First-principles data

[revPBE+D3(BJ)] rhombohedral Al4C3, under uniaxial strain of +2.4% in the [1-100] direction: harmonic average of the effective mass of holes over crystal directions = 0.715 m_e
[r²SCAN] trigonal ordered Ge0.25Si0.75O2 (space group P3), under 3 GPa: harmonic average of the effective mass of holes over crystal directions = 1.922 m_e
[rev-vdW-DF2] BaSrTi2O6 (space group P4/mmm) (remark: doubtful): harmonic average of the effective mass of holes over crystal directions = 1.136 m_e
[GGA-PBEsol] rhombohedral ordered LiTa0.5Nb0.5O3 (space group R3), +2.25% biaxial strain parallel to (10-10) (remark: doubtful): harmonic average of the effective mass of holes over crystal directions = 1.769 m_e
[GGA-PBEsol] monoclinic ordered GaP0.5As0.5 (space group Cm): harmonic average of the effective mass of holes over crystal directions = 0.156 m_e
[DFT-LDA] SrLa2HfO6 (space group P21/c): harmonic average of the effective mass of holes over crystal directions = 2.021 m_e
[GGA-PBEsol] tetragonal Bi2VAsO8 (space group I-4): harmonic average of the effective mass of holes over crystal directions = 1.167 m_e
[PBE+D3(BJ)] monoclinic In2GeSiO7 (space group Cm), under uniaxial strain of +0.75% in the [100] direction (remark: doubtful): harmonic average of the effective mass of holes over crystal directions = 1.714 m_e